Task: estimate the HSE06 result for UKF6 (R-3, no. 148).
Answer: calculated band gap 4.4 eV

Task: estimate the PBEsol+DMFT result for Hf2ZrVN4 (Pmmm) (at 12 GPa).
Answer: calculated band gap 0.0 eV

Q: What does PBEsol give for selenospinel Rh2CuSe4 ((100)-plane biaxial strain: -0.75%)?
A: The calculated band gap is 0.0 eV.
Experiment gives unstrained Rh2CuSe4 (spinel, Fd-3m) a band gap of 0 eV (a metal, no gap).

Task: estimate the HSE06+D3 result for CO2 (Pbcn, no. 60) (under 1.5 GPa).
Answer: calculated band gap 8.4 eV

Q: What does r2SCAN give for Al2Cd3Se6 (R3, no. 146) (with the lattice vectors of Zn3Al2Se6)?
A: The calculated band gap is 2.1 eV.

Q: What does HSE06 give for NbPd2 (Immm) (+1.2% biaxial strain in the (001) plane)?
A: The calculated band gap is 0.0 eV.

Q: What does r²SCAN+D3(BJ) give for ZrHfI4Cl2 (C2, no. 5) ((001)-plane biaxial strain: +2%) (remark: doubtful: the gap is so narrow that the bands may be crossed or inverted)?
A: The calculated band gap is 0.0 eV.

Task: estimate the rev-vdW-DF2+SOC result for MnIr3O8 (R-3m) (+1% uniaxial strain along [11-20]).
Answer: calculated band gap 0.0 eV